Compound & Symmetry & Case & Method & Remark & Result \\
\hline
methylated amorphous SiO2 (a model of SiOCH), with 2.8 Si-CH3 and 1.4 OH per nm² & - & reaction [C4H10O3Si]H* + Ru(EtCp)2 → [C4H10O3Si]Ru(EtCp)* + EtCpH (Ru(EtCp)2 = bis(ethylcyclopentadienyl)ruthenium) at a full inhibitor layer of butyltrihydroxysilane (bound by Si(nBu)(OH)3 → SiC4H11O3* + H*; 2.8 per nm²), less one molecule per cell,, 1.45 nm² cell & optB88-vdW//r2SCAN+rVV10 & not checked against measurements; one patch of a glass that a learned potential made; the slab may have a lower form & reaction energy with the products still adsorbed, referenced to the separated reactants -0.08 eV \\
t-phase (P42/nmc) HfO2 with La dopants on 6.25% of cation sites and both compensating (1.56%) and uncompensated (3.12%) vacancies on the O sublattice & - & 0 GPa, Hf30La2O61 quasirandom supercell, single configuration & r2SCAN+rVV10 & this method missed its lab check; the tetragonal cell is distorted, and is tetragonal only on average & average low-frequency dielectric constant at constant strain 31.7; smallest principal component of the clamped static dielectric tensor 25.5; intermediate principal component of the static permittivity tensor (clamped) 30.4; largest principal static relative permittivity ε^S 39.2 \\
dissociative attachment process e + InH3(CO) → H + InH2(CO)⁻ in the gas phase & - & - & PBE0-D3(BJ)//ωB97X-D3(BJ) & not checked against measurements & thermodynamic threshold energy at 0 K 1.48 eV \\
Ti2N & P42/mnm & Sn on N's site & r²SCAN & - & Sn magnetic moment 0.0 μB; defect relaxation volume 29.0 Å³; closest Sn-Ti contact 2.40 Å \\
amorphous In-Ga-Zn-O (In:Ga:Zn = 10:1:1) & - & O atom (bonded to 4 In at 2.15 to 2.24 Å), pristine, quenched model 3 & r²SCAN & such values missed their lab check; a learned potential made the glass & ¹⁷O NMR quadrupolar coupling parameter C_Q 2.50 MHz; electric field gradient asymmetry parameter 0.61 \\
m-HfO2 (111) slab in vacuum (P21/c, 3 cation layers) & - & 4 O removed per 49 Å² of each surface, with 2 F added in place of each & r2SCAN on r2SCAN+rVV10 geometries & not checked against measurements & γ_surf (mean of both faces, relative to the crystal and free HF and H2O at 0 K) -0.85 J/m^2; E_rel w.r.t. bulk monoclinic P21/c, HF(g) and H2O(g) at 0 K -429.4 meV per cation; substitution energy per O replaced with 2 F, relative to the clean slab, with HF as reactant and H2O as by-product (negative if exothermic) -1.757 eV; vacuum-level difference ΔE_vac between the two sides (absolute value) 0.00 eV \\
amorphous indium gallium oxide (1:1 In:Ga) with one O replaced by N & - & at an O site with original bond lengths of 1.84 and 1.84 Å (Ga–O) and 2.18 Å (In–O) & DD-PBE0 & a learned potential made the glass; not checked against measurements, and a related check on crystals missed; a single hole may be bound too weakly; one site in one model; includes a lasting rearrangement of the glass & (+/0) charge transition level below the CBM 0.78 eV; (+/0) charge transition level above the VBM 2.96 eV \\
reaction TaBr5(g) + 9/2 SiH3N(CH3)2(g) → TaSi2(s) + 9/2 CH3NCH2(g) + 5/2 SiBr2(g) + 9 H2(g) & - & - & CCSD(T) with measured sublimation enthalpies and rev-vdW-DF2's formation energy of the solid & - & enthalpy of reaction at 298 K 7.63 eV \\
amorphous In-Ga-Zn-O (In:Ga:Zn = 3:2:1) & - & O vacancy (charge +1; the missing O was bonded to 2 In, 1 Ga and 1 Zn; nearest metals Ga at 2.0 Å, Zn at 2.5 Å, In at 2.7 Å, In at 3.1 Å and In at 3.6 Å) & HSE06 on r2SCAN geometries & not checked against measurements; a learned potential made the glass; it may ionize in a larger cell; this form is never the stable one in HSE06 & square root of the second central moment of the full EPR spectrum due to In, Ga and H hyperfine interactions 90.9 mT; rms width of the whole ESR spectrum from In, Ga and H hyperfine coupling with the dominant nucleus omitted 42.3 mT; PR_spin (fraction of cell, ≈170 atoms) 0.030 \\
CuCl2 (bulk) & C2/m & etch reaction CuCl2(s) + Hacac(g) → CuCl(acac)(g) + HCl(g) & r2SCAN+rVV10 & - & net reaction energy per atom removed 1.53 eV \\
gaseous BH(NMe2) & - & name: (dimethylamido)hydridoboron & ωB97M-V without VV10//ωB97X-D3(BJ) & not checked against measurements & mean electronic polarisability at zero frequency 8.18 Å³ \\
monoclinic ZrO2(-111), hydroxylated (4.5 bridging OH per nm²) & - & reaction C4H10O3P* + H2O → BuPO3H2 + OH* at a full inhibitor layer of butylphosphonic acid (bound by BuPO3H2 + OH* → PC4H10O3* + H2O; 4.5 per nm²), slab cell with a surface area of 1.33 nm² & r2SCAN+rVV10 & this method missed its lab check on layers' densities and losses; the reference surface relaxed to a lower form & reaction energy with the products still adsorbed, referenced to the separated reactants 0.32 eV \\
polar orthorhombic ZrO2 with Ti substituting for 6.25% of the cations & - & fully relaxed, one Zr30Ti2O64 special quasirandom structure (SQS), single-domain, x_1 along the long axis and x_3 along P, with P referenced to fluorite & r2SCAN+rVV10 & - & electronic (clamped-ion) part of the piezoelectric coefficient e33 0.67 C/m2; internal-strain contribution to the piezoelectric constant e33 -2.79 C/m2; clamped-ion elastic constant C33 426 GPa \\
Al on Si's site near the interface of nitrided SiO2 on the polar faces of 4H-SiC & - & 3.1 Å into the 4H-SiC from interface 1, the Si face, (0001), of 4H-SiC against nitrided SiO2 & r²SCAN & one site in one model; shallow levels aren't counted & stable net charge throughout the forbidden gap of the 4H polytype of SiC -1 e \\
O2 interstitial in amorphous In-Ga oxide with a cation ratio of In:Ga = 2:1 & - & avg. of sites next to voids, EC − EF = 0, ref. O2(g) & HSE06 (relaxed in HSE06) & a learned potential made the glass; not checked against measurements, and a related check on crystals missed; without dispersion & defect formation energy E^f[X^q] for q = 0 1.58 eV; defect formation energy E^f[X^q] for q = -1 0.69 eV; defect formation energy E^f[X^q] for q = -2 0.28 eV \\
heavily Ge-doped 4H-SiC (P6_3mc) with 2.78% substitution on the C sublattice (1.3×10²¹ cm⁻³) & - & neutral dopants periodically arranged on quasi-cubic sites (4 Si neighbors, symmetry 3m), undoped lattice constants from r2SCAN, SOC omitted & LAK on r2SCAN geometries & not checked against measurements; another form is close in energy, and other methods may prefer it & ΔE_CBM (doped minus undoped, host cores aligned) 0.005 eV; remaining spectral weight at the bottom of the conduction band 97 %; Ge character of the CBM 1.8 % \\
ligand-exchange pathway from MoOF4 + Al(CH3)3 to MoO(CH3)F3 + Al(CH3)2F in the gas phase & - & - & ωB97M-V//ωB97X-D3(BJ) & not checked against measurements & heat of reaction ΔH at 298 K -84.2 kJ mol⁻¹; ΔG_rxn (100 °C, 1 bar) -90.9 kJ mol⁻¹; ΔG_rxn (200 °C, 1 bar) -93.2 kJ mol⁻¹; ΔG_rxn (300 °C, 1 bar) -95.5 kJ mol⁻¹; ΔG_rxn (400 °C, 1 bar) -97.8 kJ mol⁻¹ \\
wurtzite AlN with 16.7% In on the cation sublattice & - & (0001) layer, +2% biaxial strain, one quasi-random Al40In8N48 structure, lowest polarization-inversion path found with no constraint on the path, 48 formula units & PBEsol & not checked against measurements & polarisation switching barrier 81.7 meV per formula unit \\
zinc oxide & - & oxygen–zinc divacancy (V_O–V_Zn), charge +1, spin 1/2, about C1 symmetry, nucleus: Zn with 4 O at 1.93 to 1.99 Å, 1.99 Å from the atom with the most spin & PBEsol on HSE06 geometries & the isotropic part lacks core polarization & isotropic hyperfine coupling constant of ⁶⁷Zn -14.2 MHz; b(⁶⁷Zn) (hyperfine convention A∥ = a + 2b) -2.25 MHz \\
amorphous InGaZnO4 generated with a cooling rate of 270 K/ps & - & In atom (bonded to 5 O; 2.57 Å from the defect) at an O vacancy (charge +2; the missing O was bonded to 2 In and 1 Zn; nearest metals Zn at 2.0 Å, In at 2.5 Å, In at 2.6 Å, Zn at 2.8 Å and Zn at 3.0 Å) & LAK on r2SCAN geometries & such values missed their lab check, which had only other elements; a learned potential made the glass; includes a lasting rearrangement of the glass & C_Q(¹¹⁵In) -349 MHz \\
electron-induced fragmentation of gas-phase AsBr into Br⁺, a neutral arsenic atom and 2 outgoing electrons & - & - & PBE0-D3(BJ)//ωB97X-D3(BJ) & not checked against measurements & thermodynamic threshold energy at 0 K 14.49 eV \\
aluminum nitride & - & Si substituting for Al, defects of charge +1 at 1×10²⁰ cm⁻³, no scattering by free electrons or holes, mean over crystal directions & PBEsol (partly with r2SCAN force constants) + T-matrix and Boltzmann transport & the same calculation in r2SCAN missed its lab check on dopants that give free carriers; the defect's scattering is probably a little low & lattice thermal conductivity κL at 200 K 526 W/mK; lattice thermal conductivity κL at 400 K 187 W/mK; lattice thermal conductivity κL at 600 K 114 W/mK \\
amorphous In-Ga-Zn oxide (In:Ga:Zn = 2:1:1) & - & O atom (bonded to 1 In and 2 Ga; 3.80 Å from the defect) at interstitial H (charge -1; as a hydroxyl; nearest metals Zn at 2.1 Å, Zn at 2.3 Å, Ga at 2.3 Å, In at 2.7 Å and In at 3.0 Å) & r²SCAN & not checked against measurements; a learned potential made the glass; it may ionize in a larger cell; metals trap two of the electrons, and in HSE06 such forms are almost never as stable as charge +1; without the cell's charged background, about 0.2 eV higher per unit of positive charge; with the core hole its sign may differ & initial-state O 1s core-level shift (CLS) from the mean O binding energy in the defect-free film -0.33 eV; initial-state ΔBE(O 1s) vs. the same atom without the defect -0.19 eV \\
sinoite (disilicon dinitride oxide) & - & S substituting for O & r²SCAN & - & unpaired-spin count for q = +1 1; unpaired-spin count for q = 0 0.0; unpaired-spin count for q = -2 0.0 \\